DFT results

As4Ba3In2 (C2/m, no. 12) | HSE06 | calculated band gap 0.49 eV
La6Ir3Sn (P21/m) | r²SCAN | mean Bader basin volume (La) 25.9 Å³ | mean Bader basin volume (Ir) 35.6 Å³ | mean Bader basin volume (Sn) 43.3 Å³
Be17Nb2 (R-3m, no. 166) | r²SCAN | bulk modulus 144 GPa; vs experimental value: bulk modulus = 141 GPa (hR19)
Ba4MnO8Ru (Cmmm, no. 65) | HSE06 | sizes of the largest moments within atomic spheres (Mn) 3.35 μB | sizes of the largest moments within atomic spheres (Ru) 1.58 μB | sizes of the largest moments within atomic spheres (O) 0.10 μB
C20H36BrCuN4 (I-4m2) | r2SCAN+rVV10 | electrons per atom (filled shells, N 2p) 3.3 | band centre from the valence band top (filled shells, N 2p) -5.77 eV | electrons per atom (filled shells, H 1s) 0.6 | band centre from the valence band top (filled shells, H 1s) -5.08 eV | electrons per atom (filled shells, Cu 3d) 9.5 | band centre from the valence band top (filled shells, Cu 3d) -2.33 eV
GaIn3Pd4Sr2 (P-4m2, no. 115) | r²SCAN | states at the Fermi level 0.47 per eV per atom
Ag2BaF6Pd (C2/m, no. 12) | r²SCAN | elastic constant (C46) -6.2 GPa
Ag2AlLaMg (I-4m2, no. 119) | r²SCAN | states at the Fermi level 0.83 per eV per atom